Computed values

- TaRh (P4/nmm): r2SCAN+rVV10 density of electronic states g(E) within roughly 0.2 eV on either side of the Fermi level 0.850 states/eV per atom
- Hf2NiSi2 (C2/m): DFT-LDA density of electronic states g(E) within roughly 0.2 eV on either side of the Fermi level 0.550 states/eV per atom
- Ir₈Ni (I4/mmm), -1.5% uniaxial strain parallel to [100]: DFT-LDA density of electronic states g(E) within roughly 0.2 eV on either side of the Fermi level 1.073 states/eV per atom
- SrScAg₂Ga₂ (P3̄m1), +0.75% uniaxial strain parallel to [0001]: r2SCAN meta-GGA density of electronic states g(E) within roughly 0.2 eV on either side of the Fermi level 0.472 states/eV per atom, E(ε) − E(0) 0.348 meV per atom, uniaxial stress (tension positive) 0.652 GPa
- L12 TiPd₃, biaxially strained by -3% in the (111) plane, cell otherwise fixed: HSE06 hybrid DFT density of electronic states g(E) within roughly 0.2 eV on either side of the Fermi level 0.230 states/eV per atom, average Fermi velocity 4.148 10⁵ m/s
- Hf₅WCo₄ (P4/mmm): GGA-PBEsol density of electronic states g(E) within roughly 0.2 eV on either side of the Fermi level 0.902 states/eV per atom, spin polarization P close to the Fermi level 0.28 %, maximum atom-resolved spin moment 0.643 μB
- Fe₅InAl₄ (P4/mmm): DFT-LDA density of electronic states g(E) within roughly 0.2 eV on either side of the Fermi level 1.208 states/eV per atom, spin polarization P close to the Fermi level -56.99 %, maximum atom-resolved spin moment 1.762 μB
- Mg₂NbO₃ (P3̄m1), at the lattice parameters of Mg₂VO₃: r2SCAN meta-GGA density of electronic states g(E) within roughly 0.2 eV on either side of the Fermi level 0.152 states/eV per atom
- WC-type RuB, -1.6% uniaxial strain parallel to [112̄0]: AM05 density of electronic states g(E) within roughly 0.2 eV on either side of the Fermi level 0.273 states/eV per atom, average Fermi velocity 6.654 10⁵ m/s
- GeSiC (I4̄m2), biaxially strained by +3% in the (001) plane, cell otherwise fixed: GGA-PBEsol density of electronic states g(E) within roughly 0.2 eV on either side of the Fermi level 0.201 states/eV per atom, E(ε) − E(0) 20.25 meV per atom, half-trace of the in-plane stress tensor (compression negative) 7.176 GPa
- Hf₂Zr₂C₃O (R3̄m): HSE06 hybrid DFT density of electronic states g(E) within roughly 0.2 eV on either side of the Fermi level 0.238 states/eV per atom
- B1 NbC: DFT-LDA density of electronic states g(E) within roughly 0.2 eV on either side of the Fermi level 0.361 states/eV per atom, average Fermi velocity 8.113 10⁵ m/s, Hill-averaged shear modulus GH 216.6 GPa, Hill Young's modulus EH 534.0 GPa, elastic tensor component C11 730.0 GPa, elastic tensor component C12 134.3 GPa; vs experimental value: shear modulus 188 GPa (B1, 300 K), Young's modulus 580 GPa, C11 620 GPa (rock salt, single crystal), C12 200 GPa (rock salt, single crystal)